Computed values

crystal	system	method	remark	bond length d(F-Hf) [Å]	surface–adsorbate F–Al bond length [Å]
fluorinated ($\bar{1}$11) face of monoclinic-phase HfO$_2$ carrying 18.3 fluorine atoms per square nanometer	surface F atom (bonded to Hf, and to Al of the adsorbate; 0.4 Å below the adsorbate-free surface's top heavy atom) beside reacted AlMe3 (split into CH3Al (on F) and C2H6 (with no bond to the surface)), adsorbed at a surface density of 0.76 × 10¹⁴ per cm²	r²SCAN+rVV10	the surface is metastable, as it has a lower form; other products may be lower	2.23	1.72